Calculated properties

Compound & Case & Method & Remark & Result \\
\hline
Si(110), with one H on each top Si atom & cell's unreacted Si-H bonds (7, held in place) around the step Si-H* + MoO2Cl2 → Si-MoO2Cl* + HCl, 1.3 nm² cell & PBEsol Born charges & not checked against measurements; rough, from few k-points & summed infrared intensity of their stretches (before the step, field normal to the surface) 56 km/mol \\
hydroxylated α-Al2O3(0001), with 15.3 bridging OH per nm² & cell's unreacted O-H bonds (16, held in place) around the step O-H* + SiMe3(NMe2) → O-SiMe3* + HNMe2, 1.4 nm² cell & PBEsol Born charges & not checked against measurements; the product may have lower forms; rough, from few k-points & summed infrared intensity of their stretches (after the step, field normal to the surface) 84 km/mol \\
amorphous SiO$_2$ slab bearing 4.1 OH per square nanometer of surface & cell's unreacted O-H bonds (5, held in place) around the step O-H* + SiMe3(OEt) → O-SiMe3* + EtOH, 1.5 nm² supercell & PBEsol Born charges & not checked against measurements; one small patch, and a learned potential made the glass; rough, from few k-points & summed infrared intensity of their stretches (before the step, field normal to the surface) 90 km/mol \\
OH/H-terminated Ge(100)-(2×1) (one of each per dimer, all OH on the same side of the dimer row) & cell's unreacted Ge-H bonds (4, held in place) around the step O-H* + SiMe3(NMe2) → O-SiMe3* + HNMe2, 1.3 nm² supercell & PBEsol Born charges & not checked against measurements; the product may have lower forms; rough, from few k-points & summed infrared intensity of their stretches (after the step, field normal to the surface) 68 km/mol \\